formula  symmetry  system  method  result
Mn6Co5Ge  Cmmm  -  optPBE-vdW  density of states within about 0.4 eV of the Fermi level 0.729 states/eV per atom; spin polarisation near the Fermi level 52.78 %; largest spin moment on one atom 2.882 μB
B2 MnPd  Pm3̄m, #221  Cu substitutional on Mn (Cu_Mn), 1 of 16 replaced  r2SCAN  density of states within about 0.4 eV of the Fermi level 0.453 states/eV per atom; spin polarisation near the Fermi level -2.37 %; net spin moment of the cell 4.618 μB; largest spin moment on one atom 4.280 μB